Simulation summary

| compound | system | theory | nearest surface Rh distance from adsorbate O [Å] | adsorbate O–C bond length [Å] | adsorbate C–H bond length [Å] |
|---|---|---|---|---|---|
| HCOO adsorbed on Rh(211) precovered with 9.4 CO per nm² | 1.07 nm² cell | rev-vdW-DF2 | 2.09 | 1.27 | 1.10 |